Computed values

Compound; Method; Remark; Electron injection barrier [eV]; Hole injection barrier [eV]
WIr contact on Si(111); r2SCAN with HSE06 band edges; this method failed its lab check; 0.63; 0.49